Simulation summary

Task: estimate the r²SCAN result for monoclinic MnNi₃Ga in C2/c, monoclinic.
Answer: intraband plasma frequency 3.62 eV, RMS Fermi velocity 3.35 ×10⁵ m/s, interconnect figure of merit ρλ 13.3 ×10⁻¹⁶ Ω m², minimum unscreened plasma frequency 1.99 eV, ħω_p (max) 4.63 eV and figure of merit ρλ along the optimal transport axis 8.77 ×10⁻¹⁶ Ω m²